First-principles data

- bare Co(0001) slab, bis(cyclopentadienyl)cobalt adsorbed on a full inhibitor layer of (dimethylamino)trimethylsilane (bound by SiMe3(NMe2) → SiC5H14N* + ½ H2; 2.0 per nm²), less one molecule per cell,, lateral cell area 1.47 nm², under 10 Pa of gas: transition-state theory on rev-vdW-DF2//r²SCAN+rVV10 (remark: not checked against measurements; with estimated vibrations) log10 of the equilibrium fractional coverage of the molecular (non-dissociated) precursor state at 250 °C, ignoring its reactions -2.3
- bare W(110) slab, benzotriazole adsorbed, lateral cell area 1.13 nm², under 10 Pa of gas: transition-state theory on optB88-vdW//r²SCAN+rVV10 (remark: not checked against measurements) log10 of the equilibrium fractional coverage of the molecular (non-dissociated) precursor state at 250 °C, ignoring its reactions 0.0
- amorphous SiO2 with 4.1 OH per nm², Hf(NO3)4 adsorbed on a full inhibitor layer of bis(dimethylamino)dimethylsilane (bound by SiMe2(NMe2)2 + H* → SiC4H12N* + C2H7N; 2.1 per nm²), less one molecule per cell,, 1.45 nm² cell, gas at 10 Pa: transition-state theory on HSE06-D3(BJ)//r²SCAN+rVV10 (remark: not checked against measurements; one patch of a glass that a learned potential made; the reference layer relaxed to a lower form; the slab has a lower form; with estimated vibrations) log10 of the equilibrium fractional coverage of the molecular (non-dissociated) precursor state at 250 °C, ignoring its reactions -6.9
- amorphous HfO2 film surface with an areal OH density of 6.7/nm², tetrakis(dimethylamido)hafnium adsorbed on a full inhibitor layer of ethanol (bound by EtOH + OH* → C2H5O* + H2O; 5.9 per nm²), less one molecule per cell,, lateral cell area 1.19 nm², under 10 Pa of gas: transition-state theory on optB88-vdW//r²SCAN+rVV10 (remark: not checked against measurements; one patch of a glass that a learned potential made; with estimated vibrations) log10 of the equilibrium fractional coverage of the molecular (non-dissociated) precursor state at 250 °C, ignoring its reactions -5.5